First-principles data

Formula, Symmetry, Case, Theory, Remark, Density of states within about 0.4 eV of the Fermi level [states/eV per atom]
trigonal Mg3Y3Zn2Al, "P31m, trigonal", "neutral Al-on-Mg antisite, simulation box of 27 atoms", GGA-PBEsol, -, 0.644
tetragonal Ni15Sn4Sb, "P4/mmm, tetragonal", -, HISS, "doubtful: the average over energy may be far from the value at the Fermi level itself, and can even change the other way", 0.257
triclinic Ca3Ag4Al7, "P-1, triclinic", "neutral Ag-on-Al antisite (6-fold site), simulation box of 28 atoms", HSE, -, 0.290
trigonal ordered Ta0.5Nb0.5N, "P-3m1, trigonal", "O substitutional on N (next to 6 Ta), 16.7% O-doped", rSCAN, -, 0.335
monoclinic Nb2CoSi2, "C2/m, monoclinic", "Al substitutional on Co, 1 of 6 replaced", HSE, -, 0.337
Ta2Co3Ni3Al4, I4/mmm, -, GGA-PBEsol, "doubtful: the average over energy may be far from the value at the Fermi level itself, and can even change the other way", 0.682
tetragonal HfNi4Si2, "P42/mnm, tetragonal", "Sn substitutional on Si, 1 of 8 replaced", HSE, -, 0.499
ZrNb2Si2C5, P3m1, "As substituting for C (next to 4 Nb), 1 in 20", HSE, -, 0.204
W2P3, C2/m, "As substituting for P (site 1 of 3), 1 in 18", GGA-PBEsol, -, 0.358
TiNi4Cu, F-43m, "neutral Cu-on-Ni antisite, 24-atom cell", TM, -, 0.710
tetragonal TiW7, "P-4m2, tetragonal", "Ag substitutional on Ti, 1 of 4 replaced", GGA-PBEsol, -, 0.636
tetragonal CsCu4S3, "P4/mmm, tetragonal", "neutral Cu vacancy defect, simulation box of 32 atoms", r²SCAN, -, 0.557